We ran BEEF-vdW on a neutral vacancy on the silicon sublattice in a sheet of Ti₂SiAsTe₂ (periodic cell with 24 atoms) and found that its density of states within about 0.4 eV of the Fermi level is 0.518 states/eV per atom. We ran EV93 on a neutral O vacancy (5-fold site) in NaSr2Ta3O9 (P-3m1) (30-atom cell) and found that its density of states within about 0.4 eV of the Fermi level is 0.274 states/eV per atom. When a silver-for-magnesium substitution in MgScCu₄ (F4̄3m, No. 216) (with 25% silver) is calculated with r2SCAN, the density of states within about 0.4 eV of the Fermi level is 0.493 states/eV per atom. When a zinc-for-gallium substitution in Ca₂Cu₃Ga₂ (C2/m, No. 12) (on 1 of 8 sublattice sites) is calculated with PBEsol, the density of states within about 0.4 eV of the Fermi level is 0.481 states/eV per atom. When Zr6V5BiC2 (R3m) (far pair) is calculated with TM, the density of states within about 0.4 eV of the Fermi level is 1.192 states/eV per atom. When Ti2Rh5Si (Pbam) is calculated with r2SCAN, the density of states within about 0.4 eV of the Fermi level is 0.386 states/eV per atom. We ran r2SCAN on a lithium-for-hafnium substitution (4-fold site) in Hf₃Ge₂ (P4/mbm, No. 127) (on 1 of 18 sublattice sites) and found that its density of states within about 0.4 eV of the Fermi level is 0.532 states/eV per atom. We ran PBEsol on Ca substituting for Yb (9-fold site) in Yb5Ag3 (Fmmm) (1 in 20) (remark: doubtful) and found that its density of states within about 0.4 eV of the Fermi level is 6.513 states/eV per atom. We ran r2SCAN on Nb₃Co₂Cu (P4/mmm, No. 123) and found that its density of states within about 0.4 eV of the Fermi level is 0.975 states/eV per atom. We ran PBEsol on Sc4AuSe3 (P2/c) and found that its density of states within about 0.4 eV of the Fermi level is 0.560 states/eV per atom. When ScTiCu₄GaAl (P4/mmm, No. 123) is calculated with GAM, the density of states within about 0.4 eV of the Fermi level is 0.327 states/eV per atom. When a cobalt-for-nickel substitution (site 2 of 2) in Pd₅Ni₃ (P4/mmm, No. 123) (with 16.7% cobalt) is calculated with PBEsol, the density of states within about 0.4 eV of the Fermi level is 1.415 states/eV per atom, the spin polarisation near the Fermi level is -55.01 %, the net spin moment of the cell is 9.268 μB and the largest spin moment on one atom is 2.068 μB.